a-InGaZnO4 (low density, 4.75 g/cc), O atom (bonded to 1 In, 1 Ga and 1 Zn; to 1 In, 1 Ga and 2 Zn without the defect; 2.38 Å from the defect) at an O vacancy (charge +2; the missing O was bonded to 2 In and 1 Zn; nearest metals In at 2.5 Å, Zn at 2.6 Å, In at 2.7 Å, Ga at 3.3 Å and Ga at 3.6 Å) by HSE06 on r2SCAN geometries (remark: such values missed their lab check; a learned potential made the glass; the structure isn't a minimum in HSE06; includes a lasting rearrangement of the glass) → ¹⁷O quadrupole coupling constant (C_Q) 4.34 MHz